DFT results

Formula & Space group & System & Theory & Result & experimental value \\
\hline
orthorhombic V₂O₃ & Pna2₁ & - & r2SCAN+U & maximum local moment m_max 1.54 μB; saturation magnetization 0.65 T; energetic preference for ferromagnetism over the lowest-lying alternative ordering -5 meV per magnetic atom & V2O3 (monoclinic, C2/c): ordered moment 1.25 μB (for V, antiferromagnetic phase) \\
rhombohedral FeB₂ & R-3m & - & r2SCAN meta-GGA & E_form -0.1 eV/atom & - \\
monoclinic Pd₅Cu₄Rb₆S₁₂ & C2/m & - & HSE06 hybrid DFT & calculated energy band gap 1.4 eV & - \\
orthorhombic HfCo₂ZnO₆ & Pna2₁ & non-spin-polarized & r2SCAN+U & crystallographic density Dx 7.47 g/cm3 & - \\
Ge2Se3 & R-3m & - & rev-vdW-DF2 & total magnetic moment per atom 0.0 μB per atom & - \\
rhombohedral InAsSe₃ & R-3m & - & r2SCAN+rVV10 & crystallographic density Dx 5.84 g/cm3; decomposition energy ΔEd (compound minus competing phases) 37 meV/atom; cohesive energy Ec 3.13 eV/atom; density of states at the Fermi level 0.06 per eV per atom & - \\
cubic Nb₂Ca₂O₆F (111) surface & Fd-3m & - & GGA-PBEsol & γ_surf 0.5 J m⁻² & - \\
monoclinic RuHfZnO₆ & P2₁/c & - & r2SCAN meta-GGA & E_form -1.9 eV/atom & - \\
cubic Fe₂Co₃Ca₃O₁₂ & Ia-3d & - & r2SCAN+U & crystallographic density Dx 4.28 g/cm3 & - \\
Co3Si & Fm-3m & - & r2SCAN meta-GGA & crystallographic density Dx 7.99 g/cm3; decomposition energy ΔEd (compound minus competing phases) -1 meV/atom; cohesive energy Ec 4.95 eV/atom; density of states at the Fermi level 0.70 per eV per atom & - \\
cubic Zn₂V₃N & P4₁32 & - & r2SCAN meta-GGA & modulus of rigidity 136 GPa; E 335 GPa & - \\
monoclinic Ba₂SiSb₆ & C2/c & - & r2SCAN meta-GGA & E_form -0.4 eV/atom & - \\
Fe6In7GaO21 & P63/m & - & r2SCAN+U & energy gain ΔE of the spin-spiral (SS) state vs. the lowest collinear state 4.3 meV per magnetic atom; spin-spiral twist rate q 272 ° per nm; spin-spiral period length 2π/q 13 angstrom; spin-spiral turn angle between the closest neighbors that turn, measured from collinear alignment 87 degrees & - \\
orthorhombic NiCrY₂Si₄ (105) surface & Pmmn & - & r2SCAN meta-GGA & γ_surf 1.4 J m⁻² & - \\
tetragonal Pt₃Fe & I4/mmm & - & r2SCAN meta-GGA & maximum local moment m_max 3.48 μB; saturation magnetization 0.85 T; absolute spin polarisation at the Fermi level 25 %; energetic preference for ferromagnetism over the lowest-lying alternative ordering 91 meV per magnetic atom & Pt3Fe (disordered fcc, Fm-3m): saturation moment per atom 1 μB (disordered by cold working, low temperature); Pt3Fe (phase not stated): ordered moment 3.3 μB (for Fe) \\
triclinic ZnNi₂As₂ & P-1 & - & r2SCAN+rVV10 & volume per atom 14 Å3/atom & - \\